Simulation summary

When the (010) surface of Sc3SiSe2 [C2/c] (5.7 Å film) is calculated with HSE (remark: doubtful: it includes the strain energy of another functional's geometry), the E_surf is 1.60 J/m².
We ran r²SCAN+SOC on a neutral Cu-site vacancy in AuCu2InS4 [I-42m] (calculated in a cell of 32 atoms) (remark: doubtful: the average over energy may be far from the value at the Fermi level itself, and can even change the other way) and found that its density of states within about 0.4 eV of the Fermi energy is 0.606 states/eV per atom.
We ran HISS+SOC on a (11-20)-oriented InAlAsSb surface [P3m1] (4.3 Å thick) and found that its calculated Eg is 2.32 eV.
We ran r²SCAN+SOC on neutral N at an interstitial site in PdCuIn4 [I422] (calculated in a cell of 24 atoms) (remark: doubtful) and found that its density of states within about 0.4 eV of the Fermi energy is 0.321 states/eV per atom.
We ran MS0 on a (010)-oriented Ag2SnSe3 surface [Fdd2] (12.8 Å thick) and found that its calculated minimum direct band gap is 0.528 eV.
When TiTa5Al2C4 [P3m1] is calculated with GGA-PBEsol, the density of states within about 0.4 eV of the Fermi energy is 0.288 states/eV per atom.
When Cs2ZnSnTe4 [I-42m] is calculated with r²SCAN+D3(BJ)+SOC, the harmonic mean of the directional hole effective masses is 0.469 m_0.
When a (110)-oriented Cs5AgBr4 surface [I4/mmm] (14.5 Å thick) is calculated with r²SCAN, the E_surf is 0.09 J/m².